DFT results

According to GFN1-xTB (tight binding), Ga2Al2BP5 in R3m, no. 160 ((10-10) biaxial strain, ε = +1%) has an elastic strain energy of 1.814 meV atom⁻¹ and an avg. in-plane stress (+ = tension) of 1.449 GPa.
According to PET-MAD-S 1.6 (machine-learned potential), CdCN2 in R-3m (+0.5% biaxial strain in the (0001) plane) has an elastic strain energy of 0.259 meV atom⁻¹ and an avg. in-plane stress (+ = tension) of 0.625 GPa.
At the MACE-MPA-0 (machine-learned potential) level, chalcopyrite silver gallium telluride (uniaxial [110] strain of -1.5%) shows an elastic strain energy of 0.895 meV atom⁻¹ and a uniaxial stress (tension positive) of -0.602 GPa.
At the r2SCAN level, ordered Mg0.5Zn0.5Se in R-3m, no. 166 (biaxially strained by -3.6% in the (10-10) plane, cell otherwise fixed) shows an elastic strain energy of 31.27 meV atom⁻¹ and an avg. in-plane stress (+ = tension) of -7.699 GPa.
At the vdW-DF-C09 level, LaBN2 in R-3m, no. 166 ((10-10) biaxial strain, ε = -1.5%) shows an elastic strain energy of 4.637 meV atom⁻¹ and an avg. in-plane stress (+ = tension) of -2.976 GPa.
According to r2SCAN, zinc(II) selenide in R3m, no. 160 ((0001) biaxial strain, ε = -2%) has an elastic strain energy of 7.913 meV atom⁻¹ and an avg. in-plane stress (+ = tension) of -2.860 GPa.
According to PET-MAD-S 1.6 (machine-learned potential), Fr2LuAgBr6 in Fm-3m, no. 225 (uniaxial [110] strain of +0.75%) has an elastic strain energy of 0.153 meV atom⁻¹ and a uniaxial stress (tension positive) of 0.188 GPa.
According to r2SCAN, CsRb2InBr4 in P2/m, no. 10 (uniaxial [010] strain of +1.2%) has an elastic strain energy of 0.200 meV atom⁻¹ and a uniaxial stress (tension positive) of 0.128 GPa.
At the MS2 level, ZnTe in F-43m (+0.75% biaxial strain in the (111) plane) shows an elastic strain energy of 0.922 meV atom⁻¹ and an avg. in-plane stress (+ = tension) of 0.781 GPa.
At the PBEsol level, Ir5Al4Ge in P4/mmm, no. 123 (uniaxial [110] strain of +2%) (remark: doubtful: the k-mesh, or the interpolation on it, may be too coarse) shows an elastic strain energy of 2.916 meV atom⁻¹.
According to PET-OMat-S+D3(BJ) (machine-learned potential), TeSe2 in C2 (-2% uniaxial strain along [010]) (remark: doubtful: it relaxed to a cell whose proportions differ from the given one's by over 8%) has an elastic strain energy of 0.943 meV atom⁻¹ and a uniaxial stress (tension positive) of -0.550 GPa.
At the r2SCAN level, K2Na2TiTe4 in C222, no. 21 ((100) biaxial strain, ε = +1%) shows an elastic strain energy of 0.361 meV atom⁻¹ and an avg. in-plane stress (+ = tension) of 0.141 GPa.
At the SevenNet-0 (machine-learned potential) level, Hf2Mn3Ir in R-3m, no. 166 ((11-20) biaxial strain, ε = -3%) (remark: not the ground state; doubtful: it relaxed to a cell whose proportions differ from the given one's by over 8%) shows an elastic strain energy of 17.63 meV atom⁻¹ and an avg. in-plane stress (+ = tension) of -6.262 GPa.
According to PBEsol, CsRbCaH4 in I4mm, no. 107 (under +4.5% shear between [100] and [001]) has an elastic strain energy of 1.185 meV atom⁻¹ and a shear stress component of 0.394 GPa.
According to r2SCAN, trigonal LN ((0001) biaxial strain, ε = -2%) has an elastic strain energy of 6.359 meV atom⁻¹ and an avg. in-plane stress (+ = tension) of -4.974 GPa.
At the HSE06 level, CuZnAs in P63mc, no. 186 ((11-20) biaxial strain, ε = +2.4%) shows an elastic strain energy of 6.948 meV atom⁻¹ and an avg. in-plane stress (+ = tension) of 2.427 GPa.